DFT results

According to ωB97M-V//ωB97X-D3(BJ), the gas-phase dissociation TiCl(NMe2)⁺ → TiCl + NMe2⁺ (remark: not checked against measurements; unsure, as CCSD(T) disagrees; a ground state's spin is unsure; the ion is taken intact, though it has a lower isomer) has a dissociation energy at 0 K of 5.62 eV.

According to r2SCAN+rVV10, one Zn atom on unsupported monolayer h-BN with a hole formed by removing one N and its three neighbours, its 6 rim atoms each bonded to one H (at the first-order saddle point of the penetration path) has a deformation energy of the sheet of 0.55 eV.

According to rev-vdW-DF2, the CCOH adsorbate on Cu(111) (remark: this method missed its lab check) has a formation energy (against CH4(g), H2O(g) and H2(g)) of 4.59 eV.

According to a collision-limit estimate on ωB97M(2)//PBE0-D3(BJ), the gas-phase reaction MnI2 → MnI + I (remark: not checked against measurements) has a log10 of an upper bound on the high-pressure rate constant in s⁻¹ (200 °C) of -17.9, a log10 of an upper bound on the high-pressure rate constant in s⁻¹ (300 °C) of -11.9 and a log10 of an upper bound on the high-pressure rate constant in s⁻¹ (400 °C) of -7.6.

According to r2SCAN+rVV10, orthorhombic Pca2_1 HfO<sub>2</sub> with Gd and Ge on 12.5% and 6.25% of the cation sites and compensating V_O on 3.12% of the O sites (zero stress, one Hf<sub>26</sub>Gd<sub>4</sub>Ge<sub>2</sub>O<sub>62</sub> special quasirandom structure (SQS)) (remark: not checked against measurements) has a Hill bulk modulus of 201 GPa and a Hill shear modulus of 87 GPa.

At the HSE06 on r2SCAN geometries level, a Ga atom (bonded to 4 O; 2.44 Å from the defect) at an O vacancy holding one H (charge -1; as H on metal; the missing O was bonded to 3 In and 1 Ga; nearest metals Ga at 1.6 Å, In at 1.7 Å, In at 2.3 Å, In at 2.5 Å and Ga at 3.7 Å) in amorphous phase of In-Ga-Zn-O with 3:2:1 cation stoichiometry (remark: such values missed their lab check; a learned potential made the glass; it may ionize in a larger cell; metals trap two of the electrons, and in HSE06 such forms are almost never as stable as charge +1) shows a quadrupole coupling C_Q of ⁷¹Ga of -19.7 MHz.

At the DFT-r2SCAN level, a free-standing (001) slab, 1.18 nm thick, of NbAs (space group I4<sub>1</sub>md, tetragonal) (non-symmetric slab, 8 layers of atoms, niobium-terminated upper face decorated with ordered oxygen adatoms at an areal density of 8.3 nm⁻²) shows a relaxed interlayer spacing (layers 1 and 2 from the top) of 1.208 Å, a relaxed interlayer spacing (layers 2 and 3 from the top) of 1.915 Å and a relaxed interlayer spacing (layers 3 and 4 from the top) of 1.001 Å.

According to r2SCAN molecular dynamics, the O knock-on in Al<sub>2</sub>O<sub>3</sub> (corundum structure, PKA coordinated by 4 Al, 190-atom supercell at 0 K, recoil direction [-0.23 1 -0.77 0.51], 55° from the direction to a bonded neighbor, impact parameter 0.7 Å with the O atom 2.6 Å ahead, single trajectory, PKA energy 39.1 eV) has a potential energy over the perfect crystal's (at 27.37 fs) of 25.42 eV, a potential energy over the perfect crystal's (at 42.4 fs) of 26.74 eV, a potential energy over the perfect crystal's (at 62.84 fs) of 28.00 eV, a potential energy over the perfect crystal's (at 92.33 fs) of 24.91 eV, a potential energy over the perfect crystal's (at 138.94 fs) of 22.40 eV and a potential energy over the perfect crystal's (at 208.87 fs) of 21.29 eV.

At the ωB97M-V/C-PCM//B3LYP-D4 level, the Si(OSiH<sub>3</sub>)(OH)<sub>2</sub>-OSiH<sub>3</sub> + OH⁻ + N(CH<sub>3</sub>)<sub>4</sub>⁺ reaction (aqueous, Si-O cleavage, SiO<sub>2</sub> cluster model) (3 additional explicit water molecules, 1 M preassociated etchant, associative pathway) (remark: this method missed its lab check) shows a Gibbs energy barrier at 25 °C (largest rise from the reactants or any minimum reached first) of 56.6 kJ/mol and a log10 of the Eyring rate per bond in s⁻¹ (25 °C, 1 mol/L of preassociated etchant) of 2.9.

At the DFT-r2SCAN level, interstitial C at the (8 -9 1 5)/(4 -3 -1 -15) asymmetric grain boundary (86°) of hcp Ru (MLIP stability rank 8/84 (rank 1 most stable), solute coverage 0.97 atoms/nm²) (remark: not checked against measurements) shows a segregation energy from its most stable site in bulk Ru (negative if bound) of -1.13 eV.

At the r2SCAN+rVV10 level, the 4H polytype of NdGaO<sub>3</sub> (space group P31c, zero stress) (remark: not checked against measurements; the 4H hexagonal cell's phonons weren't tested) shows a mean bond length of Nd of 2.460 Å, an effective coordination number of Nd of 6.3, a mean bond length of Ga of 1.970 Å and an effective coordination number of Ga of 5.9.

At the DFT-HSE06 level, an O dangling bond (backed by one Si) near the interface of SiO2 on Si0.75Ge0.25(110) strained to Si (d<sub>int</sub> = 5.8 Å (in a-SiO<sub>2</sub>, from interface #1)) (remark: one site in one model; one charge is only metastable; this method missed its lab check) shows a transition level above valence band of Si0.75Ge0.25 (0/-1) of -0.70 eV, a transition level below conduction band of Si0.75Ge0.25 (0/-1) of 1.59 eV, a transition level above valence band of amorphous SiO2 (0/-1) of 3.12 eV and a transition level below conduction band of amorphous SiO2 (0/-1) of 4.35 eV.

At the r2SCAN-D4//ωB97X-D3(BJ) level, the gas-phase dissociative electron attachment e⁻ + Hf(EtCp) → Hf + EtCp⁻ (remark: not checked against measurements; an atom's spin-orbit lowering may be too small) shows a thermochemical threshold energy at 0 K of 2.63 eV.

According to r2SCAN+rVV10, butanethiol adsorbed on hydroxylated (0001) face of hexagonal wurtzite ZnO with OH in bridging positions at 5.6 groups per nm² (cell footprint 1.08 nm²) (remark: includes a rearrangement of the surface; the polar slab has an unscreened field) has a change in the cell's dipole moment on adsorption (positive if its positive end points outward) of 0.10 e Å, a zero-point correction to the adsorption energy of 0.03 eV and a harmonic entropy of adsorption (250 °C, 1 bar) of -175 J/(mol K).

According to rev-vdW-DF2 on r2SCAN+rVV10 geometries, one He atom in bond-switch-generated a-SiO<sub>2</sub> of normal density (remark: not checked against measurements; the glass is a bond-switching model) has a solution energy at the lowest site (from the free gas, negative if bound, median over 5 cells) of -0.05 eV.

According to RPBE//rev-vdW-DF2, an adlayer of SiCl on Si-terminated Mo3Si(110) (1.35 nm² cell) (remark: not checked against measurements) has a mean formation energy per adsorbate (0.7 per nm², against SiH4(g), HCl(g) and H2(g)) of -1.09 eV, a mean formation energy per adsorbate (3.0 per nm², against SiH4(g), HCl(g) and H2(g)) of -1.14 eV, a mean formation energy per adsorbate (4.4 per nm², against SiH4(g), HCl(g) and H2(g)) of -1.05 eV, a mean formation energy per adsorbate (5.9 per nm², against SiH4(g), HCl(g) and H2(g)) of -0.93 eV, a mean formation energy per adsorbate (7.4 per nm², against SiH4(g), HCl(g) and H2(g)) of -0.79 eV and a mean formation energy per adsorbate (8.9 per nm², against SiH4(g), HCl(g) and H2(g)) of -0.60 eV.

According to DD-PBE0 on HSE06 geometries, Al<sub>i</sub> in 2H-AlN (charge 0, spin 1/2, about Cs symmetry, nucleus: Al with 4 N at 1.89 to 2.12 Å and 1 Al at 2.48 Å, 3.0 Å from the atom with the most spin, mean of 2 alike) has a quadrupole coupling eQVzz/h of ²⁷Al of 12.3 MHz and a net spin on the atom (in its Voronoi cell) of 0.077 electrons.

According to ωB97X-D3(BJ), the saddle point for the gas-phase AlH(CH<sub>3</sub>)<sub>2</sub> + Si<sub>2</sub>H<sub>6</sub> → AlH<sub>2</sub>(CH<sub>3</sub>) + CH<sub>3</sub>SiH<sub>2</sub>SiH<sub>3</sub> ligand-exchange reaction (on the singlet potential energy surface) has a Si-C distance (forming bond) of 2.24 Å and a Si-C Mayer bond order (forming bond) of 0.56.

At the DFT-HSE06 level, V<sub>N</sub> in beta-Si<sub>3</sub>N<sub>4</sub> (N site surrounded by 3 Si atoms averaging 1.73 Å away, m<sub>tot</sub>(q = +1) = 0 μB, m<sub>tot</sub>(q = 0) = 1 μB) (remark: such values missed their lab check) shows an emission width at 0 K (hole capture at charge 0) of 0.54 eV.

At the HSE06 on r2SCAN geometries level, a Zn atom (bonded to 4 O at 1.90 to 2.14 Å) in amorphous In-Ga-Zn oxide (In:Ga:Zn = 1:1:2) (defect-free, quenched sample 6) (remark: such values missed their lab check; a learned potential made the glass) shows a quadrupole coupling C_Q of ⁶⁷Zn of 34.6 MHz.

At the HSE06 on r2SCAN geometries level, an O atom (bonded to 2 In and 1 Ga; 3.87 Å from the defect) at an O vacancy (charge +2; the missing O was bonded to 1 In and 2 Ga; nearest metals In at 1.9 Å, Ga at 2.0 Å, Ga at 2.1 Å, In at 3.3 Å and In at 3.4 Å) in amorphous In-Ga oxide (In:Ga = 1:2) (remark: such values missed their lab check; a learned potential made the glass; includes a lasting rearrangement of the glass) shows a quadrupole coupling C_Q of ¹⁷O of 5.33 MHz.

At the r2SCAN-D4//ωB97X-D3(BJ) level, the gas-phase dissociation TeOCl → TeO + Cl (remark: not checked against measurements) shows a bond dissociation energy at 0 K of 2.62 eV.

At the ωB97M-V//ωB97X-D3(BJ) level, the gas-phase dissociation SiHMe2Cl⁻ → SiHMeCl⁻ + CH3 (remark: not checked against measurements; the ion is at best metastable) shows a dissociation energy at 0 K of 1.50 eV.

At the DFT-HSE06 level, interstitial O in a stack of monoclinic HfO2(010) between W(110) electrodes with 5.6 more O per nm² (in the electrode, 3.5 Å from interface 1, 9.4×10¹³ cm⁻²) (remark: one site in one model) shows a Bader charge of the O atom of -1.36 e.

According to r2SCAN+rVV10, an isolated slab with 6 metal-atom layers built from bulk antipolar Pbca ZrO<sub>2</sub> in the (100) orientation (indices referred to a 10.1 × 5.3 × 5.1 Å cell, 2 O adsorbed as peroxide per 27 Å² surface cell on each side) (remark: not checked against measurements) has an effective coordination number in cation layer 1 (counted from the surface, mean of both faces) of 6.5, an effective coordination number in cation layer 2 (counted from the surface, mean of both faces) of 6.7 and an effective coordination number in cation layer 3 (counted from the surface, mean of both faces) of 6.8.

At the DFT-HSE06 level, a C vacancy near the interface of SiO2 on 4H-SiC(11-20) (0.8 Å into the 4H-SiC from interface 2, at a site bonded to 1 O + 3 Si) (remark: one site in one model; the defect moves or rebonds away from this site; includes a wider rearrangement of the stack; a charge may be bound only by the small cell; an unsure charge correction; this method missed its lab check; includes rebonding) shows a mass-weighted displacement ΔQ between the charge states (0/-3) of 15.3 amu^½ Å.

At the scalar-relativistic r2SCAN level, a free pair of neutral hafnium and tungsten atoms (lowest state identified, spin-unrestricted SCF) shows an expectation value of S² (0.4 Å apart) of 2.01, an expectation value of S² (0.45 Å apart) of 2.01, an expectation value of S² (0.5 Å apart) of 1.01, an expectation value of S² (0.6 Å apart) of 0.00, an expectation value of S² (0.7 Å apart) of 0.00 and an expectation value of S² (0.8 Å apart) of 0.00.

At the r2SCAN+rVV10 level, a free-standing (001) slab of monoclinic (P21/c) Hf<sub>0.5</sub>Zr<sub>0.5</sub>O<sub>2</sub> with 6 cation layers (Hf and Zr ordered on alternate planes, bare slab biaxially strained by +3%) (remark: not checked against measurements) shows an in-plane stress along the cell's 5.26 Å edge (of the equally strained bulk crystal, positive if tensile) of 11.08 GPa, an in-plane stress perpendicular to the cell's 5.26 Å edge (of the equally strained bulk crystal, positive if tensile) of 13.04 GPa, an in-plane shear stress magnitude along the cell's 5.26 Å edge (of the equally strained bulk crystal) of 0.00 GPa, a surface stress along the cell's 5.26 Å edge (positive if tensile) of -0.64 N/m, a surface stress perpendicular to the cell's 5.26 Å edge (positive if tensile) of -0.74 N/m and a magnitude of the shear surface stress along the cell's 5.26 Å edge of 4.63 N/m.

According to r2SCAN+rVV10, antipolar orthorhombic (Pbca) Hf0.5Zr0.5O2 with Y on 6.25% of the cation sites and compensating vacancies on 1.56% of the O sites (stress-free, one quasi-random Hf15Zr15Y2O63 cell) has an effective coordination number of Y of 6.4, a mean bond length of Y of 2.255 Å, an effective coordination number of Hf of 6.8, a mean bond length of Hf of 2.133 Å, an effective coordination number of Zr of 6.7 and a mean bond length of Zr of 2.146 Å.

At the r2SCAN+rVV10 level, wurtzite GaN co-doped with Sr (4.17% of cation sites) and Ti (4.17% of cation sites) (zero stress, one Ga<sub>44</sub>Sr<sub>2</sub>Ti<sub>2</sub>N<sub>48</sub> special quasirandom structure (SQS)) shows a volume per cation site of 23.31 Å³, a c/a ratio of 1.621 and a mean internal parameter u of 0.3777.

At the scalar-relativistic LDA level, a free pair of neutral argon and lanthanum atoms (ΔE = E<sub>pair</sub> − ΣE_atom, lowest electronic state identified) (remark: not checked against measurements) shows an interaction energy (1.2 Å apart) of 80.98 eV, an interaction energy (1.3 Å apart) of 56.01 eV, an interaction energy (1.4 Å apart) of 39.06 eV, an interaction energy (1.5 Å apart) of 27.18 eV, an interaction energy (1.6 Å apart) of 18.92 eV and an interaction energy (1.8 Å apart) of 9.126 eV.

At the HSE06 on r2SCAN geometries level, an H atom (of a hydroxyl; nearest O at 0.984 and 2.00 Å; its O has Zn at 2.04 Å (which has 4 O), In at 2.23 Å (5 O), In at 2.41 Å (4 O)) at interstitial H (charge -1; as a hydroxyl; nearest metals Zn at 2.6 Å, In at 2.7 Å, In at 2.7 Å, Zn at 2.9 Å and In at 2.9 Å) in amorphous phase of In-Ga-Zn-O with 2:1:2 cation stoichiometry (remark: such values missed their lab check, which had only other elements; a learned potential made the glass; it may ionize in a larger cell; metals trap two of the electrons, and in HSE06 such forms are almost never as stable as charge +1) shows a quadrupole coupling C_Q of ²H of 0.247 MHz and a field-gradient asymmetry η of 0.04.